Simulation summary

rev-vdW-DF2//r²SCAN+rVV10 run on amorphous SiO2 surface with an OH density of 4.1 nm⁻², MoCl5 adsorbed on a full inhibitor layer of 2,2,6,6-tetramethyl-3,5-heptanedione (enol) (bound by Hthd + OH* → C11H19O2* + H2O; 1.4 per nm²), 1.45 nm² periodic slab model (remark: not checked against measurements; one patch of a glass that a learned potential made; the reference layer relaxed to a lower form; the slab has a lower form) finished: molecular adsorption energy (negative if bound) = -0.58 eV